Simulation summary

crystal, space group, system, functional, remark, result
SnSb2Te4, R-3m, "neutral Te-on-Sn antisite, 28-atom cell", r2SCAN+rVV10, "doubtful: the moment doesn't fit the electron count, so bands are partly filled on this k-mesh", calculated HOMO-LUMO energy gap ΔEHL 0.000 eV
Mg₆AlSn, "P-6m2, No. 187", "Ag on the Mg site (site 2 of 2), 1-in-18 replacement", PBE, -, DOS within ~0.4 eV of EF 0.423 states/eV per atom